Calculated properties

AM05 run on monoclinic Ca2Ta2O7 [C2/m], (110) surface, 10.9 Å film finished: E_vac − E_CBM = 1.94 eV
TM run on hexagonal NbW3S4Se4 [P-6m2], neutral vacancy on the Se sublattice (V_Se) (site 1 of 2), 36-atom cell, from the pure elements (remark: doubtful: it includes the strain energy of another functional's geometry) finished: defect formation enthalpy ΔH_f = 3.26 eV
PET-OMAD-S (machine-learned potential) run on tetragonal Zr4TiIn5 [P4/mmm] finished: enthalpy of formation = -0.35 eV/atom
vdW-DF run on monoclinic In5GaN6 [P2], neutral vacancy on the N sublattice (V_N) (next to 4 In), 24-atom cell, from the pure elements (remark: doubtful: it includes the strain energy of another functional's geometry) finished: defect formation enthalpy ΔH_f = 1.38 eV
PET-MAD-S 1.6+D3(BJ) (machine-learned potential) run on InGaSeTe [P3m1] finished: shear modulus (VRH average) = 17.87 GPa, Young's modulus E in the Hill approximation = 44.92 GPa, C11 = 69.64 GPa, C12 = 18.66 GPa, C13 = 15.19 GPa, C33 = 45.77 GPa
r2SCAN+SOC run on rhombohedral Hf4VC5 [R-3m], neutral vacancy on the C sublattice (v_C) (site 1 of 3), 30-atom cell, from the pure elements (remark: doubtful: it includes the strain energy of another functional's geometry) finished: defect formation enthalpy ΔH_f = 1.20 eV
PBEsol run on Mg2Zn4Se3Te3 [Cm], neutral Te-on-Se antisite (site 3 of 3), 36-atom cell finished: computed widest band gap in the vicinity of the Fermi level = 1.260 eV, computed energy separation between the highest filled and lowest empty states = 1.260 eV
LDA run on tetragonal Pb5Se4Te [I4/mmm], (110) surface, 12.4 Å film finished: ionisation energy = 4.76 eV
r2SCAN run on monoclinic Ca3MgGe8O20 [Pm] (remark: doubtful) finished: m_h* (harmonic average over directions) = 2.620 m_0
BLYP run on YTi2Ru3 [P4/mmm], (110) surface, 6.6 Å film (remark: doubtful) finished: D(E) averaged from about 0.2 eV below to about 0.2 eV above E_F = 1.050 states/eV per atom
r2SCAN run on tetragonal In3BiTe2 [I4/mmm], Fe atom occupying an In lattice site (Fe_In) (next to 4 Bi and 2 Te), 1 in 15 finished: length of lattice vector a = 4.398 Å, lattice parameter c = 18.55 Å, average distance from the dopant site to its 6 nearest neighbors = 2.870 Å, relative change in mean atomic volume = -1.670 %
r2SCAN run on tetragonal CoPtNi3Al5 [P4mm], neutral Co-on-Al antisite (Co_Al) (site 5 of 5), 40-atom cell finished: D(E) averaged from about 0.4 eV below to about 0.4 eV above E_F = 0.443 states/eV per atom, degree of spin polarisation around E_F = -3.28 %, cell spin magnetic moment = 4.815 Bohr magnetons, largest single-site spin moment (m_max) = 1.993 Bohr magnetons
PBEsol run on tetragonal Cu2ZnSnS4 [I-42m], As atom occupying a Cu lattice site (As_Cu), 1 in 10 finished: substitution energy = 2.68 eV
r2SCAN run on orthorhombic CuInHfSe4 [Imma], Zn atom occupying a Cu lattice site (Zn_Cu), 1 in 4 finished: substitution energy = -0.39 eV
PBEsol run on monoclinic NaScP2O7 [C2] (remark: doubtful) finished: electron effective mass = 2.85 m_0
PBEsol run on Ba3ScHf2O9 [P-3m1], Zr substituting for Hf, 1 in 4 finished: substitution energy = 0.24 eV